Simulation summary

At the LAK on r²SCAN geometries level, an O atom (bonded to 2 Ga and 1 Zn; 3.91 Å from the defect) at interstitial H (charge +1; as a hydroxyl; nearest metals Zn at 2.5 Å, In at 2.7 Å, Ga at 3.2 Å, Ga at 3.4 Å and Zn at 3.5 Å) in low-density non-crystalline InGaZnO4 (mass density 5.24 g/cm³) (remark: such values missed their lab check; a learned potential made the glass) shows an electric quadrupole coupling constant C_Q of the O-17 nucleus of 5.57 MHz.